| compound | space group | theory | result |
|---|---|---|---|
| KScS4 | P4/nbm | r2SCAN | mean Bader charge on potassium atoms 0.82 e; mean Bader charge on scandium atoms 1.84 e; mean Bader charge on sulfur atoms -0.67 e |
| CoTa2F12 | P-1 | r2SCAN+U+rVV10 | Bader volume averaged over Co sites 9.1 Å³; Bader volume averaged over Ta sites 8.7 Å³; Bader volume averaged over F sites 14.2 Å³ |
| ScMgZr2C | P4/mmm | r2SCAN | imaginary part of the interband dielectric function at 0.5 eV 12; imaginary part of the interband dielectric function at 0.75 eV 17; imaginary part of the interband dielectric function at 1 eV 20; imaginary part of the interband dielectric function at 1.25 eV 21; imaginary part of the interband dielectric function at 1.5 eV 19; imaginary part of the interband dielectric function at 2 eV 16 |
| Sr4Nb2O9 | P63/m | r2SCAN | mh* (ab plane) 4.0 m0; hole effective mass along [001] 16 m0 |